Calculated properties

Crystal & Case & Method & Remark & Result \\
\hline
α-cristobalite SiO$_{2}$(101) with a surface NH$_{2}$ density of 4.9 nm⁻² & O atom (bonded to N and Si of the surface) of reacted atomic O (turned into H2NO (with NH2 from the slab, on Si)), adsorbed at an areal density of 0.61/nm² & r2SCAN+rVV10 & one of several forms of this termination; the surface is metastable, as it has a lower form; other products may be lower & bond length O-N (to the surface) 1.45 Å; bond length O-Si (to the surface) 1.64 Å; height above the adsorbate-free surface's top heavy atom 0.1 Å \\
(2×1)-reconstructed Si(100) surface with one Si–OH and one Si–H per dimer, all Si–OH on the same side of the row & O atom (in C3HCoNO4; bonded to N, and to Si of the surface) of reacted Co(CO)3(NO) (turned into C3HCoNO4 (with H from the slab, on Si)), adsorbed at an areal density of 0.85/nm² & r2SCAN+rVV10 & the surface is metastable, as it has a lower form; other products may be lower & bond length O-N 1.43 Å; bond length O-Si (to the surface) 1.70 Å; height above the adsorbate-free surface's top heavy atom -0.3 Å \\